Simulation summary

Crystal	Case	Theory	Remark	Gibbs energy of the product complex relative to the separated reactants (25 °C) [kJ/mol]
Ta-N cleavage by aqueous HF2⁻ etchant on surface-oxidized Ta nitride (surface cluster model TaO(OH)2-NHTaO(OH)2)	1 M etchant, 3 more waters treated explicitly, bond from the metal to the incoming group forms first	ωB97M-V/SMD//B3LYP-D4	this method missed its lab check; includes the metal's uptake of water; the metal may hold too few waters; forms with a further bridge, which can be much lower, were left out	-244.9
the aqueous cleavage of the Si-N bond of SiF3-NHSiH3 (a cluster model of silicon nitride) by acid hydrolysis with H3O⁺	1 further explicit water, etchant at 1 mol/L, associative path	PBE0-D3(BJ)/SMD//B3LYP-D4	this method missed its lab check; with so few waters the separated reactants lie too high, so the etchant seems too reactive	-44.4
the aqueous cleavage of the Si-O bond of Si(OH)3-OH by HF with H3O⁺	3 further explicit waters, etchant at 1 mol/L, its parts already together, associative path	ωB97M-V/SMD//B3LYP-D4	this method missed its lab check	-8.2
Hf-N cleavage by aqueous HF2⁻ etchant on surface-oxidized Hf nitride (surface cluster model HfF3-NHHf(OH)3)	1 M etchant, 3 more waters treated explicitly, bond from the metal to the incoming group forms first	LC-ωPBE-D3(BJ)/SMD//B3LYP-D4	this method missed its lab check; includes the metal's uptake of water; the metal may hold too few waters; forms with a further bridge, which can be much lower, were left out	-332.7
the aqueous cleavage of the Si-Ge bond of Si(OH)3-Ge(SiH3)3 (a cluster model of SiGe) by HF	3 further explicit waters, etchant at 1 mol/L, associative path	PBE0-D3(BJ)/SMD//B3LYP-D4	this method missed its lab check	-73.8
the aqueous cleavage of the Si-As bond of SiF3-AsH2 (a cluster model of arsenic-doped silicon) by HF	3 further explicit waters, etchant at 1 mol/L, associative path	DLPNO-CCSD(T)/CBS//B3LYP-D4 plus ωB97M-V/SMD solvation	this method missed its lab check; a structure keeps a stray imaginary mode	-66.7
aqueous cleavage of the Si-O bond of Si(SiH3)3-OH (a cluster model of silicon) by F⁻	associative pathway, 3 additional explicit waters, etchant concentration 1 mol/L	r²SCAN-D4/SMD//B3LYP-D4	this method missed its lab check	78.9
the aqueous oxidation of the Ge-Si bond of GeH2(SiH3)-SiH3 (a cluster model of SiGe) by H2O2	6 further explicit waters, etchant at 1 mol/L, multistep oxidation	ωB97M-V/C-PCM//B3LYP-D4	this method missed its lab check	-379.0
the aqueous cleavage of the Ge-Ge bond of Ge(GeH3)(OH)2-GeH3 (a cluster model of germanium) by HF2⁻	1 further explicit water, etchant at 1 mol/L, associative path	ωB97M-V/C-PCM//B3LYP-D4	this method missed its lab check; with so few waters the separated reactants lie too high, so the etchant seems too reactive	-15.1
reaction of Si(NHSiH3)2(NH2)-NHSiH3 (Si3N4 cluster model) with two HF in water to break the Si–N bond	3 extra explicit H2O, [preassociated etchant] = 1 M, associative mechanism	PBE0-D3(BJ)/SMD//B3LYP-D4	this method missed its lab check	-80.9
aqueous cleavage of the Si-Si bond of SiH(OSiH3)(SiH3)-SiH3 (a cluster model of silicon's native oxide) by HF2⁻ with NH4⁺	3 extra explicit H2O, [preassociated etchant] = 1 M, associative mechanism	ωB97M-V/SMD//B3LYP-D4	this method missed its lab check	-102.0
aqueous cleavage of the Si-P bond of Si(OH)3-PH2 (a cluster model of phosphorus-doped silicon) by F⁻	associative pathway, 3 additional explicit waters, etchant concentration 1 mol/L	PBE0-D3(BJ)/SMD//B3LYP-D4	this method missed its lab check	-43.4
breaking of the Si-O bond by H2O attack on Si(CH3)2(OH)-OH (a molecular model of low-k organosilicate) in aqueous media	3 additional explicit water molecules, pure water, associative mechanism	PBE0-D3(BJ)/SMD//B3LYP-D4	this method missed its lab check	8.4
aqueous W-O scission with H2PO4⁻ as the etching species (WO2(OH)-OWO2OH cluster for WO3)	1 M etchant, 3 more waters treated explicitly, bond from the metal to the incoming group forms first	ωB97M-V/C-PCM//B3LYP-D4	this method missed its lab check; includes the metal's uptake of water; the metal may hold too few waters; forms with a further bridge, which can be much lower, were left out	-92.3
aqueous cleavage of the Si-O bond of Si(CH=CH2)(OH)2-OSiH3 (a cluster model of a low-k film or a silane's monolayer) by water (helped by H3PO4)	associative pathway, 3 additional explicit waters, etchant concentration 1 mol/L	ωB97M-V/C-PCM//B3LYP-D4	this method missed its lab check	30.8
aqueous Si-O scission with the H3PO4/H3O⁺ pair as the etchant (Si(OH)2F-OSi(OH)3 cluster for SiO2)	3 extra explicit H2O, [preassociated etchant] = 1 M, associative mechanism	PBE0-D3(BJ)/SMD//B3LYP-D4	this method missed its lab check	27.5